Q: What does DFT (PBEsol) give for In2GeSiO7 (Cm) (+0.8% biaxial strain in the (001) plane)?
A: The strain energy E_s is 0.644 meV/atom and the average in-plane stress (tensile positive) is 1.272 GPa.

Q: What does PBE0 give for wurtzite InN (P63mc)?
A: The calculated band gap is 1.35 eV.
Experiment gives InN (P63mc) a band gap of 0.7 eV (300 K, direct).

Task: estimate the DFT (PBEsol) result for FeCoPd (I4mm).
Answer: direction-averaged ρλ 8.692 10⁻¹⁶ Ω m², ρλ perpendicular to the c-axis 7.002 10⁻¹⁶ Ω m² and ρλ figure of merit for c-axis transport 16.81 10⁻¹⁶ Ω m²

Task: estimate the PBE+D3(BJ) result for PtS2 (P-3m1) (-1.6% uniaxial strain along [1-100]).
Answer: lowest Γ-point phonon frequency excluding acoustic modes (imaginary reported as negative) 292.4 cm^-1

Task: estimate the r2SCAN meta-GGA result for zirconium tantalum carbide (ZrTa4C5) (R-3m) (+1.6% uniaxial strain along [0001]).
Answer: cell parameter a 3.176 Å, lattice parameter c 39.73 Å, density 12.56 g/cm^3, average distance from each atom to its closest neighbor 2.248 Å, shortest Ta–neighbor distance in the first coordination shell 2.231 Å and distance from tantalum to the furthest atom in its first coordination sphere 2.255 Å

Q: What does DFT (PBE) give for intermetallic CdMg (P-6m2) (on the lattice of CdZn)?
A: The density of electronic states g(E) within roughly 0.2 eV on either side of the Fermi level is 0.290 states/eV per atom, the Fermi velocity averaged over the Fermi surface is 11.93 10⁵ m/s, the Hill-averaged shear modulus G_H is 27.95 GPa, the E_VRH is 74.67 GPa, the stiffness matrix element C11 is 157.7 GPa and the stiffness matrix element C12 is 75.29 GPa.

Task: estimate the DFT (PBEsol) result for a 2D sheet of tin vanadium oxide (Sn3V2O8) (+1.2% biaxial strain in its plane).
Answer: electron effective mass 1.23 m₀

Task: estimate the PET-OMat-S (machine-learned potential) result for YLuSi2O7 (C2) (at 4.5 GPa).
Answer: volume 12.6 A^3/atom